Calculated properties

monoclinic In₂Al₂N₃As (Pm) was studied in PBEsol, where its electronic density of states near the Fermi level (within about 0.4 eV) equals 0.142 states/eV per atom. Within LDA, tetragonal Ti₆Co₄CuAg (I4/mmm) is found to have an electronic density of states near the Fermi level (within about 0.4 eV) of 1.366 states/eV per atom and a largest on-site spin moment of 0.000 μ_B. Within r2SCAN, hexagonal Mg₂TaAlB₈ (P6/mmm) is found to have an electronic density of states near the Fermi level (within about 0.4 eV) of 0.141 states/eV per atom. Within SG4, triclinic TaNbW₂BC (P1) is found to have an electronic density of states near the Fermi level (within about 0.4 eV) of 0.373 states/eV per atom. Within HSE06, monoclinic ordered ScAgAl₀.₅In₀.₅ (Pm) is found to have an electronic density of states near the Fermi level (within about 0.4 eV) of 0.520 states/eV per atom and an alloy formation enthalpy from the P6̄m2 parent compounds ScAgIn and ScAgAl of 11.56 meV/atom. Within r²SCAN+SOC, orthorhombic Pd₉AlIn₂ (Immm) (under biaxial strain of +2.4% in the (001) plane, other dimensions fixed) is found to have an electronic density of states near the Fermi level (within about 0.4 eV) of 0.495 states/eV per atom. Within LDA, monoclinic TiNb₃Co₄Ni₂Al₂ (Cm) is found to have an electronic density of states near the Fermi level (within about 0.4 eV) of 0.927 states/eV per atom. Within HSE12, orthorhombic MgMnPt₂ (Pmmm) (at a pressure of 4.5 GPa) is found to have an electronic density of states near the Fermi level (within about 0.4 eV) of 0.189 states/eV per atom and a largest on-site spin moment of 4.456 μ_B.